crystal	symmetry	system	method	remark	result
tetragonal As1 Ge4 P3	No. 107	under an applied pressure of 9 GPa	HSEsol	-	density of states within about 0.2 eV of the Fermi level 0.198 states/eV per atom
hexagonal Ga1 Si5	No. 187	-	r²SCAN+SOC	-	density of states within about 0.2 eV of the Fermi level 0.399 states/eV per atom
rhombohedral Ba1 Cu1 Zn2	No. 166	-	DFT-HSE06	-	density of states within about 0.2 eV of the Fermi level 0.507 states/eV per atom; mean Fermi velocity 6.421 10⁵ m/s
rhombohedral F6 K1 Rh1	No. 148	under an applied pressure of 10 GPa	WC	-	density of states within about 0.2 eV of the Fermi level 0.680 states/eV per atom; spin polarisation near the Fermi level -99.72 %; largest spin moment on one atom 1.159 μB
TaNbWMo3	Pm	on the lattice of TaNbWRu3	LAK	-	density of states within about 0.2 eV of the Fermi level 0.444 states/eV per atom
MgScAu2	Fm-3m	-	HSEsol	-	density of states within about 0.2 eV of the Fermi level 0.402 states/eV per atom; mean Fermi velocity 9.097 10⁵ m/s
orthorhombic In1 S1 Tl1	No. 63	-1.6% (001) biaxial strain	DFT-r2SCAN	-	density of states within about 0.2 eV of the Fermi level 0.177 states/eV per atom; energy relative to the unstrained cell 3.592 meV/atom; mean in-plane stress, positive in tension -1.295 GPa
B2 TiRu	-	under uniaxial strain of -4.5% in the [111] direction, other dimensions fixed	DFT-PBEsol	-	density of states within about 0.2 eV of the Fermi level 0.252 states/eV per atom; mean Fermi velocity 7.668 10⁵ m/s; energy relative to the unstrained cell 35.69 meV/atom; uniaxial stress, positive in tension -19.15 GPa
tetragonal Ag1 Cu1 Ti2	No. 99	with the lattice vectors of Hf2AgCu	DFT-PBEsol	-	density of states within about 0.2 eV of the Fermi level 0.686 states/eV per atom; mean Fermi velocity 3.346 10⁵ m/s
hexagonal Al1 Au1 Hf1	No. 189	-	optPBE-vdW	-	density of states within about 0.2 eV of the Fermi level 0.380 states/eV per atom; energy relative to the F-43m structure -35.80 meV/atom
hexagonal Fe1 Ni5	No. 187	-	AM05+SOC	-	density of states within about 0.2 eV of the Fermi level 1.476 states/eV per atom; largest spin moment on one atom 2.431 μB; largest orbital moment on one atom, in size 0.066 μB
orthorhombic HfSi (hafnium monosilicide)	No. 63	with the lattice vectors of TiSi	DFT-HSE06	-	density of states within about 0.2 eV of the Fermi level 0.189 states/eV per atom; mean Fermi velocity 6.535 10⁵ m/s
cubic Au1 Hf1 Pd4	No. 216	-	OFR2	-	density of states within about 0.2 eV of the Fermi level 0.407 states/eV per atom
ScRhCuZn	F-43m	-	LDA (VWN)	-	density of states within about 0.2 eV of the Fermi level 0.591 states/eV per atom; mean Fermi velocity 4.951 10⁵ m/s
cubic Ni4 Rh1 Ta1	No. 216	-	SCAN+rVV10	-	density of states within about 0.2 eV of the Fermi level 1.020 states/eV per atom
orthorhombic Si4 Ta2 Ti1 V1	No. 25	-	HISS	doubtful: it relaxed to a cell whose proportions differ from the given one's by over 8%	density of states within about 0.2 eV of the Fermi level 0.293 states/eV per atom
cubic O1 Ti4	No. 221	with the lattice vectors of Zr4O	DFT-r2SCAN	-	density of states within about 0.2 eV of the Fermi level 0.873 states/eV per atom; Drude plasma energy (mean over directions) 3.080 eV; resistivity times mean free path, ρλ (mean over directions) 15.10 10⁻¹⁶ Ω m²
cubic Ba3 Sr1	No. 225	-	DFT-HSE06	-	density of states within about 0.2 eV of the Fermi level 1.355 states/eV per atom; mean Fermi velocity 2.718 10⁵ m/s
tetragonal Mo3 Nb5	No. 123	under an applied pressure of 6 GPa	DFT-HSE06	-	density of states within about 0.2 eV of the Fermi level 0.673 states/eV per atom
Ti2S	P-3m1	on the lattice of Hf2S	LAK	-	density of states within about 0.2 eV of the Fermi level 0.548 states/eV per atom; mean Fermi velocity 2.194 10⁵ m/s
tetragonal Cu4 Mg2 Pt1 Rh1	No. 139	-	DFT-r2SCAN	-	density of states within about 0.2 eV of the Fermi level 0.279 states/eV per atom
tetragonal Ga1 Sb4 Y2	No. 115	-	WC	-	density of states within about 0.2 eV of the Fermi level 0.376 states/eV per atom
trigonal Lu3 S2 Se1	No. 164	-	DFT-HSE06	-	density of states within about 0.2 eV of the Fermi level 0.395 states/eV per atom
trigonal PtGe (platinum monogermanide)	No. 156	with the lattice vectors of SnGe	DFT-r2SCAN	-	density of states within about 0.2 eV of the Fermi level 0.741 states/eV per atom